Simulation summary

| Crystal | Symmetry | Case | Method | Result |
|---|---|---|---|---|
| Cd4SeTe3 | Cm | +2.4% biaxial strain in the (100) plane | HSE06@PBE | theoretical Eg^dir 1.052 eV |
| AgAlAs2P2 | C2, #5 | - | DFT (PBEsol) | isotropic aggregate VS 2.432 km/s; elastic Debye temperature θD 295.9 K |
| MgZnSe2 | P6_3mc, #186 | +3.6% biaxial strain in the (0001) plane, other dimensions held | HSE06@PBE | theoretical energy band gap 2.1 eV |
| GeSi9 | Cm | -2% uniaxial strain along [010] | DFT (PBE) | theoretical energy band gap 0.4 eV |